Compound & Space group & Case & Theory & Remark & Result \\
\hline
2H-WSSe & P63mc, No. 186 & neutral vacancy on the Se sublattice (V_Se), cell size N_atoms = 24 & r²SCAN+rVV10 & - & mean outward shift of the defect site's first shell of neighbours -0.064 Å; largest shift of a host atom 0.077 Å \\
monoclinic Ga5Al2PAs6 & Cm, No. 8 & Sn substitutional on Al (Sn_Al) (site 2 of 2), 1 of 6 replaced & DFT-PBE & - & lattice constant a 7.040 Å; lattice constant b 4.065 Å; lattice constant c 23.30 Å; mean distance from the doped site to its 4 nearest neighbours 2.673 Å; change in volume per atom 2.019 % \\
BiSbSeTe2 & R3m & sheet, 2 layers & r²SCAN+D4 & doubtful & electron affinity 4.32 eV \\
rock-salt gallium phosphide & - & - & DFT-PBE & doubtful & density of states within about 0.4 eV of the Fermi level 0.488 states/eV per atom \\
rhombohedral Mg2AsCl & R3m, No. 160 & (11-20) slab, slab thickness = 10.9 Å & hybrid DFT (HSE06) & - & calculated band gap 1.44 eV \\
monoclinic HfCoNiSi2 & C2/m, No. 12 & (010) slab, slab thickness = 5.5 Å & DFT (r2SCAN) & - & surface energy 2.57 J/m2 \\
rhombohedral Si3C & R3m, No. 160 & - & DFT-PBE & - & lattice constant a 3.407 Å; lattice constant c 17.71 Å; density 2.694 g/cm³; mean distance to the nearest neighbour 2.031 Å; shortest distance between two atoms 1.919 Å \\
SnSi3 & R3m & (11-20) surface, 8.1 Å film, hydrogen-capped & DFT-PBEsol & - & electron affinity 3.57 eV \\